Formula; Space group; Functional; Maximum PM-phase persistent d-shell moment [Bohr magnetons]; Maximum short-time (τ = 0) d-shell moment [Bohr magnetons]
rhombohedral Na2PbMnCl6; R3, rhombohedral; PBEsol+DMFT; 4.876; 4.888